Simulation summary

| Crystal | Theory | Remark | n-type barrier height [eV] | p-type barrier height [eV] |
|---|---|---|---|---|
| Ni (100) contact to 1L MoSi2N4 | r²SCAN+rVV10 with HSE06 band edges | this method failed a lab check: a barrier's change between two contacts, against spectra | 0.001 | 2.376 |
| Co/GaN (10-10) metal-semiconductor junction | r²SCAN with HSE06 band edges | this method failed its lab check | 0.98 | 2.17 |
| YAu/3C-SiC (100) metal-semiconductor junction | r²SCAN with HSE06 band edges | this method failed its lab check | 0.48 | 1.74 |
| V (110) on TiO2 (112) (I4_1/amd) | r²SCAN+rVV10 with HSE06 band edges | this method failed a lab check: a barrier's change between two metals on one substrate | 0.17 | 3.42 |